First-principles data

The reaction O-[C6H15Si]* + MoCl5 → O-MoCl4* + [C6H15Si]Cl at a full inhibitor layer of (tert-butyl)(dimethylamino)dimethylsilane (bound by SiMe2(tBu)(NMe2) + H* → SiC6H15* + C2H7N; 2.1 per nm²) on amorphous SiO₂ with 4.1 OH per 100 Å² of surface (1.45 nm² cell, gas at 10 Pa) was studied in transition-state theory on HSE06-D3(BJ)//r²SCAN+rVV10 (remark: not checked against measurements; a higher saddle may lie on the way; one patch of a glass that a learned potential made; the slab has a lower form; with estimated vibrations), where its log10 of the rate constant of the reaction from the adsorbed state in s⁻¹ (400 °C) equals -12.6.

Within r²SCAN+rVV10, ZnO (wurtzite), Mg content 75% of cation sites (stress-free, one quasi-random Mg36Zn12O48 cell, single domain) (remark: not checked against measurements) is found to have an elastic constant C11 of 205 GPa, an elastic constant C12 of 113 GPa, an elastic constant C13 of 103 GPa, an elastic constant C33 of 154 GPa and an elastic constant C44 of 54 GPa.

solid Zr2(C8H13O3)2(OiPr)6 (C8H13O3 has SMILES CC([O-])=CC(=O)OC(C)(C)C) (molecular crystal, space group P-1, 2 formula units per primitive cell) was studied in r²SCAN-D4//rev-vdW-DF2 (remark: the same calculation in rev-vdW-DF2 missed its lab check on differences between like compounds; melting and decomposition are ignored; this method overstates metal-organics' vapor pressures, on average over tenfold; a very soft mode may overstate the entropy and pressure), where its log10 of the vapor pressure in Pa (25 °C) equals -4.6, its log10 of the vapor pressure in Pa (125 °C) equals 2.2, its log10 of the vapor pressure in Pa (175 °C) equals 4.4, its log10 of the vapor pressure in Pa (225 °C) equals 6.2 and its sublimation temperature at a vapor pressure of 1 Torr equals 397 K.

The (3 3 -1) surface plane of RuAl in No. 221 (unreconstructed, vicinal to (110), lowest-energy edge termination in PBEsol at midway chemical potentials, whose least coordinated atom is Al with 7 neighbours, with 0.5 more Al atoms per period than the crystal and its terraces would have) was studied in r²SCAN+rVV10 on rescaled PBEsol geometries (remark: not checked against measurements), where its work function equals 4.75 eV.

the conversion of adsorbed Ni(CH₂CHCH₂)₂ and adsorbed hydrogen into adsorbed Ni(CH₂CHCH₂) and adsorbed CH₃CHCH₂ on Ni(111) was studied in r²SCAN+rVV10//rev-vdW-DF2 (remark: the same calculation in rev-vdW-DF2 missed its lab check; the saddle is only one stage's, and another may be higher; DFT didn't follow the whole path), where its activation barrier from the separately adsorbed reactants equals 1.10 eV.

The reaction BuSH → SBu* + H* (by S-H scission; BuSH = butanethiol) on pristine Cu(111) (0.88 nm² cell) was studied in r²SCAN+rVV10, where its Bader charge of the reacting S atom at the transition state equals -0.25 e and its Bader charge of the reacting H atom at the transition state equals -0.04 e.

N on O's site in amorphous InGaZnO4 of low density (5.53 g/cm³) (at an O site originally bonded to Ga at 1.88 Å, Zn at 1.99 Å, Ga at 2.02 Å, In at 2.31 Å) was studied in DD-PBE0 (remark: a learned potential made the glass; not checked against measurements, and a related check on crystals missed; a single hole may be bound too weakly; one site in one model), where its effective correlation energy U equals -1.19 eV.

the gas-phase reaction [BMe2(OEt)]2 → 2 BMe2(OEt) was studied in PBE0-D3(BJ) (remark: not checked against measurements), where its dissociation enthalpy at 298 K equals 24.9 kJ/mol and its reaction entropy at 298 K and 1 bar equals 232 J/(mol K).

4H-SiC (space group P6₃mc) in which B replaces 2.08% of the C atoms (1.0×10²¹ cm⁻³) (periodic array of neutral dopants, site beside 4 Si (quasi-cubic), at the undoped r2SCAN lattice, site symmetry 3m, no spin-orbit coupling) was studied in TASK on r²SCAN geometries (remark: the same calculation in HSE06 missed its lab check; another form is close in energy, and other methods may prefer it), where its calculated change in the band gap on doping (between the host-like band edges) equals -0.152 eV.

Within DD-r²SCAN, the Hg(Ga) defect in beta-Ga₂O₃ (on the Ga site with 6 O neighbours at a mean 2.00 Å, net spin 2 μB at charge +1 and 1 μB at charge 0) (remark: the host also self-traps holes; such values missed their lab check) is found to have an emission width at 0 K (hole capture at charge 0) of 0.47 eV.

The Co(Ga) defect in wurtzite GaN in No. 186 (charge 0, spin 2, about Cs symmetry, nucleus: Ga with 4 N at 1.94 to 1.96 Å, 3.18 Å from the atom with the most spin) was studied in PBEsol on HSE06 geometries (remark: not a gapped ground state in this method), where its quadrupole coupling eQVzz/h of ⁶⁹Ga equals 2.51 MHz and its net spin on the atom (in its Voronoi cell) equals 0.011 electrons.

Within r²SCAN ΔSCF, an O atom (neighbours In at 2.12 Å (which has 5 O), In at 2.18 Å (6 O), In at 2.26 Å (6 O); 2.78 Å from the defect) at interstitial H (charge -1; as H on metal; nearest metals In at 1.9 Å, In at 2.3 Å, In at 2.9 Å, Ga at 3.1 Å and Ga at 3.4 Å) in amorphous In-Ga-Zn-O (In:Ga:Zn = 10:1:1) (remark: not checked against measurements; a learned potential made the glass; usually not the lowest form at this charge; without the cell's charged background, about 0.2 eV higher per unit of positive charge) is found to have a core-level O 1s binding-energy shift (relative to its element's mean in the defect-free film) of -0.43 eV.

the gas-phase ligand exchange IrCl3 + AlH3 → IrHCl2 + AlH2Cl was studied in CCSD(T)//ωB97X-D3(BJ) (remark: not checked against measurements; a large T1 diagnostic; strong spin-orbit coupling is left out), where its reaction enthalpy at 298 K equals -187.1 kJ/mol.

Within BEEF-vdW on rev-vdW-DF2 geometries, an ordered monolayer of the thiol C11H24S (R-SH → RS* + H*, R = undecyl, H* on a surface anion) on adsorbate-free monoclinic HfO₂(-111) surface (4.58 molecules per nm², 2 per cell) (remark: not checked against measurements; protons moved, so the layer isn't quite the equation's product) is found to have a reaction energy per molecule (from the uncoated surface and the gas, negative if favourable) of -1.23 eV.

Within harmonic transition-state theory on rev-vdW-DF2, dissociation of adsorbed SiF₂ into adsorbed SiF and an adsorbed F atom on Si-terminated MnP-type RhSi(011) (axes b < a < c) (remark: this method missed its lab check on barriers) is found to have a log10 of the forward rate constant in s⁻¹ (200 °C) of 7.6, a log10 of the forward rate constant in s⁻¹ (300 °C) of 8.4, a log10 of the forward rate constant in s⁻¹ (400 °C) of 9.1, a log10 of the backward rate constant in s⁻¹ (300 °C, per site at unit coverages) of 9.3 and a log10 of the reaction probability per collision from the gas (300 °C) of 0.0.

The reaction Cu* + 2 Cl* + 2 pyridine(g) → Cu vacancy + CuCl2(py)2(g) (py = pyridine) at a top Cu atom (originally bonded to 4 Cl) on CuCl2(001) (1.67 nm² cell) was studied in rev-vdW-DF2//r²SCAN+rVV10 (remark: not checked against measurements; a lower magnetic state may exist; its electronic state is in doubt), where its overall reaction energy per atom removed equals 0.81 eV.

gaseous BClBr (name: bromochloroboron) was studied in ωB97X-D3(BJ), where its B-Cl distance equals 1.718 Å, its B-Br distance equals 1.884 Å and its Br-B-Cl angle equals 125 degrees.

Within rev-vdW-DF2, Al(CH₃)₃Br* → Al(CH₃)₂Br* + CH₃* on Al/Sc-terminated Al₃Sc(111) (remark: this method puts whole depositions too far uphill; an adsorbate has partly split) is found to have a reaction energy (each species adsorbed separately) of -0.51 eV.

Within HSE, O vacancy in amorphous In–Ga–Zn–O with a cation ratio In:Ga:Zn of 1:1:4 (156-atom sample no. 2) (remark: a learned potential made the glass; not checked against measurements; the RPA puts such levels lower in energy; corrected for the glass's own relaxation) is found to have a transition level below conduction band (+2/0, between each charge's most stable site) of -0.38 eV.

The etch step *Ti + *OH + HF(g) + HF(g) → *Ti-F + HF(g) + H2O(g) (HF turning OH into H2O, with a second HF as the proton's relay) on hydroxylated anatase TiO2(001), with 4.7 terminal OH per nm² (1.28 nm² cell) was studied in r²SCAN+rVV10 (remark: not checked against measurements), where its co-adsorption energy of both molecules before reaction (negative if bound) equals -1.30 eV and its reaction energy (from the separated reactants to the separated products, at the best site found) equals -0.47 eV.

a ferroelectric Pca2_1 Hf₀.₅Zr₀.₅O₂(111) film sandwiched between Ru(0001) electrodes under short-circuit conditions (6 cation planes thick, ordered alloy, hcp Ru strained to fit the film, abrupt single-domain model, polarization counted from cubic fluorite, with 1 O removed for each outermost cation at its top interface, at the top electrode) was studied in PBEsol on r²SCAN+rVV10 geometries (remark: the same calculation in r2SCAN+rVV10 missed its lab check; includes any change in the interface's bonding), where its change in the electron barrier on polarization switching (pointing away from the electrode minus toward it) equals 0.10 eV.

Within ωB97M-V//ωB97X-D3(BJ), the reaction Si(SiH₃)Cl(g) → Si(SiH₃)(g) + Cl(g) (remark: not checked against measurements) is found to have a bond dissociation energy at 0 K of 4.40 eV.

an O vacancy near the interface of Al2O3 on Ga-terminated GaAs(001) (0.1 Å into the amorphous Al2O3 from interface 1, the upper cation-terminated (001) face of GaAs against Al2O3, total charge 0, reaction: the O vacancy + H2 → 2 H on its cations) was studied in HISS (remark: one path at one site in one model; not checked against measurements), where its forward barrier equals 0.22 eV, its reverse barrier equals 1.58 eV and its reaction energy (final less initial state) equals -1.35 eV.

Within PBEsol on HSE06 geometries, a Si dangling bond (backed by three Si, a centre of the Pb family) (charge -1; 0.6 Å into the Si from the interface; nearest its centre are Si at 0.0 Å, Si at 2.3 Å and Si at 2.4 Å) in a stack of SiO₂/Si(110) structure after nitridation (remark: atoms' shifts narrowly missed their lab check; one small model of the interface) is found to have an initial-state Si 2p binding-energy shift caused by the defect (one atom 4.1 Å from the defect's centre) of -0.41 eV.

The Feᵢ defect in 4H-SiC (4H polytype, charge 0, spin 1, about C3v symmetry, nucleus: Si with 4 C at 1.84 to 1.88 Å, 3.67 Å from the atom with the most spin) was studied in PBEsol on HSE06 geometries, where its net spin on the atom (in its Voronoi cell) equals 0.025 electrons.

LuPtIn in P-62m (r2SCAN structure) was studied in HSE06 + Boltzmann transport with a constant mean free path (remark: not checked against measurements), where its transverse orbital magnetoresistance Δρ/ρ (averaged over three axes, with field times mean free path at 100 T nm) equals 3.0 %, its transverse orbital magnetoresistance Δρ/ρ (averaged over three axes, with field times mean free path at 1000 T nm) equals 54 %, its longitudinal orbital magnetoresistance Δρ/ρ (averaged over three axes, with field times mean free path at 100 T nm) equals 0.97 % and its longitudinal orbital magnetoresistance Δρ/ρ (averaged over three axes, with field times mean free path at 1000 T nm) equals 17 %.

Within GGA-PBEsol, CrB-type NiB (r2SCAN structure, axes a < c < b) is found to have a ballistic conductance per area (across the (001) plane) of 0.841 ×10¹⁵ S/m², a ballistic conductance per area (across the (100) plane) of 0.566 ×10¹⁵ S/m², a ballistic conductance per area (across the (010) plane) of 0.694 ×10¹⁵ S/m², a ballistic conductance per area (across the (110) plane) of 0.588 ×10¹⁵ S/m², a ballistic conductance per area (across the (101) plane) of 0.670 ×10¹⁵ S/m² and a ballistic conductance per area (across the (011) plane) of 0.790 ×10¹⁵ S/m².

Ta adatom on a free-standing 1H-MoS₂ monolayer with two neighbouring V_S2 column vacancies, top and bottom S missing in each was studied in rev-vdW-DF2 on r²SCAN+rVV10 geometries (remark: the same calculation in r2SCAN+rVV10 missed its lab check), where its energy relative to the free atom (at the transition state for passing through) equals -5.46 eV and its energy relative to an adatom on the pristine sheet (at the transition state for passing through) equals -2.29 eV.

Within rev-vdW-DF2, CHCCHCHCCH on W(110) is found to have a shortest bond from adsorbate C to surface W of 2.18 Å and a longest C-C bond length within the adsorbate of 1.47 Å.

O vacancy in amorphous In–Ga–Zn–O with a cation ratio In:Ga:Zn of 1:4:1 (174-atom sample no. 6) was studied in HSE06 (relaxed in HSE06) (remark: a learned potential made the glass; not checked against measurements; the highest saddle's energy is only estimated), where its long-range migration barrier from the deepest site (charge +2) equals 1.70 eV.

Within rev-vdW-DF2, SiHI adsorbed on Si-terminated CoSi2(111) is found to have a shortest bond from adsorbate Si to surface Co of 2.25 Å, a shortest bond from adsorbate Si to surface Si of 2.42 Å, a Si-H bond length within the adsorbate of 1.50 Å and a Si-I bond length within the adsorbate of 2.48 Å.

The Mg(Ge) defect in diamond-cubic Ge in No. 227 (in its lowest form at each charge) was studied in r²SCAN, where its isotropic principal value of the elastic dipole (positive if it expands the crystal) (charge -2, Fermi level at the valence band top) equals 5.4 eV.